First-principles data

Q: What does r²SCAN give for NiRhIrPd (space group P4mm) (remark: With all its spins parallel, the crystal lies 3.3 meV per spin above this order in r2SCAN, which is far less than in the model. So its spins don't follow the model, and none of these values can be relied on)?
A: The mean Ni spin magnetic moment including the spin polarization it induces is 0.97 μ_B and the mean Rh spin magnetic moment including the spin polarization it induces is 0.35 μ_B.

Task: estimate the r²SCAN+U result for EuB₂S₄ (space group P2₁/c).
Answer: mean Eu spin magnetic moment including the spin polarization it induces 6.99 μ_B

Q: What does r²SCAN give for CrPS (space group P2₁3)?
A: The mean Cr spin magnetic moment including the spin polarization it induces is 3 μ_B.

Q: What does r²SCAN+U give for NaCu(SO4)F (space group C2/c)?
A: The mean Cu spin magnetic moment including the spin polarization it induces is 1 μ_B.

Task: estimate the r²SCAN result for LaScSb (space group P4/nmm).
Answer: mean Sc spin magnetic moment including the spin polarization it induces 0.97 μ_B

Q: What does r²SCAN give for ZrVGe (space group P4/nmm) (remark: With all its spins parallel, the crystal lies 12 meV per spin above this order in r2SCAN, which is far less than in the model. So its spins don't follow the model, and none of these values can be relied on)?
A: The mean V spin magnetic moment including the spin polarization it induces is 0.77 μ_B.

Q: What does r²SCAN+U+rVV10 give for NiAu₂F₈ (space group C2)?
A: The mean Ni spin magnetic moment including the spin polarization it induces is 2 μ_B.

Q: What does r²SCAN give for MnNiAs₄ (space group P2/m)?
A: The mean Mn spin magnetic moment including the spin polarization it induces is 2.69 μ_B.

Q: What does r²SCAN give for Ag₃RhCl₂F₆ (space group C2/m)?
A: The mean Rh spin magnetic moment including the spin polarization it induces is 1.57 μ_B.

Task: estimate the r²SCAN+U result for MnSb₂O₆Se (space group C2/c).
Answer: mean Mn spin magnetic moment including the spin polarization it induces 5 μ_B

Q: What does r²SCAN+rVV10 give for CrTeBr (space group P3m1)?
A: The mean Cr spin magnetic moment including the spin polarization it induces is 3 μ_B.

Q: What does r²SCAN+U give for KVO(PO₄) (space group P2₁2₁2₁)?
A: The mean V spin magnetic moment including the spin polarization it induces is 1 μ_B.

Q: What does r²SCAN+rVV10 give for Cs₂NaCuCl₆ (space group Fm3̄m)?
A: The mean Cu spin magnetic moment including the spin polarization it induces is 2 μ_B.

Q: What does r²SCAN give for NbCo₄Zn (space group F4̄3m)?
A: The mean Co spin magnetic moment including the spin polarization it induces is 1.33 μ_B.

Task: estimate the r²SCAN result for RhPdPt₄ (space group Fddd).
Answer: mean Rh spin magnetic moment including the spin polarization it induces 0.92 μ_B and mean Pd spin magnetic moment including the spin polarization it induces 0.30 μ_B

Q: What does r²SCAN+U give for CrSbO₄ (space group I4̄m2)?
A: The mean Cr spin magnetic moment including the spin polarization it induces is 3 μ_B.